{"formula": "an O vacancy near the interface of amorphous SiO2 on amorphous InGaZnO4", "case": "0.7 Å into the amorphous InGaZnO4 from interface 2, at a site bonded to 1 In + 1 Si + 1 Zn", "xc": "HSE06 hybrid DFT", "remark": "one site in one model; one charge is only metastable; the glass itself may hold the carrier; a lower structure may be missing; this method missed its lab check", "trap energy ET − EV for the +2/0 transition, with respect to the a-SiO₂ valence band [eV]": 4.37, "separation between the amorphous SiO₂ conduction-band edge and the +2/0 trap level, EC − Et [eV]": 3.10}
{"formula": "H interstitial (H_i) near the interface, m-HfO₂(001) on a-SiO₂", "case": "within amorphous SiO₂, 0.5 Å off interface 2, attached to 1 O in charge state q = +1, to 2 Hf in charge state q = -1", "xc": "HSE06 hybrid DFT", "remark": "one site in one model; a metastable level; the H stays a proton, with its electrons on the stack's own atoms; this method missed its lab check", "trap energy ET − EV for the 0/-1 transition, with respect to the a-SiO₂ valence band [eV]": 3.95, "separation between the amorphous SiO₂ conduction-band edge and the 0/-1 trap level, EC − Et [eV]": 3.52}
{"formula": "vacant O site near the interface of SiO₂ on the (110) surface of Si₀.₇₅Ge₀.₂₅ strained to Si", "case": "5.5 Å deep in the a-SiO₂ layer measured from interface 2, bonded to 2 Si", "xc": "HSE06 hybrid DFT", "remark": "one site in one model; one charge is only metastable; not converged with the cell's size; this method missed its lab check", "trap energy ET − EV for the +2/0 transition, with respect to the a-SiO₂ valence band [eV]": 2.75, "separation between the amorphous SiO₂ conduction-band edge and the +2/0 trap level, EC − Et [eV]": 4.72}
{"formula": "Si(111) surface covered with SiO₂", "case": "Si dangling bond (backed by three Si, a centre of the Pb family) near the interface, in the silicon, 0.9 Å away from interface 2", "xc": "HSE06 hybrid DFT", "remark": "one site in one model; this method failed its lab check", "trap energy ET − EV for the 0/-1 transition, with respect to the a-SiO₂ valence band [eV]": 4.59, "separation between the amorphous SiO₂ conduction-band edge and the 0/-1 trap level, EC − Et [eV]": 2.88}
{"formula": "O vacancy near the interface of orthorhombic Hf₀.₅Zr₀.₅O₂(100) on amorphous SiO₂", "case": "d = 4.5 Å from interface 2 into the orthorhombic Hf₀.₅Zr₀.₅O₂ layer, nearest neighbours 1 Hf, 2 Zr", "xc": "HSE06 hybrid DFT", "remark": "one site in one model; a metastable level; this method missed its lab check", "trap energy ET − EV for the -1/-2 transition, with respect to the a-SiO₂ valence band [eV]": 5.49, "separation between the amorphous SiO₂ conduction-band edge and the -1/-2 trap level, EC − Et [eV]": 1.99}
{"formula": "oxygen vacancy (V_O) in the vicinity of the SiO₂/GaN(11̄00) interface", "case": "at a depth of 0.7 Å in amorphous SiO₂ from interface 2, with 1 Ga and 1 Si nearest neighbors", "xc": "HSE06 hybrid DFT", "remark": "one site in one model; a metastable level; not converged with the cell's size; this method missed its lab check", "trap energy ET − EV for the +1/0 transition, with respect to the a-SiO₂ valence band [eV]": 2.30, "separation between the amorphous SiO₂ conduction-band edge and the +1/0 trap level, EC − Et [eV]": 5.17}
{"formula": "V_C near the interface of SiO₂ on the polar faces of 4H-SiC", "case": "interface 2: SiO₂ on the (0001̄) C-polar face of 4H-SiC, site 3.1 Å into the 4H-SiC, 4 Si neighbours", "xc": "HSE06 hybrid DFT", "remark": "one site in one model; this method missed its lab check", "trap energy ET − EV for the -1/-2 transition, with respect to the a-SiO₂ valence band [eV]": 5.16, "separation between the amorphous SiO₂ conduction-band edge and the -1/-2 trap level, EC − Et [eV]": 2.31}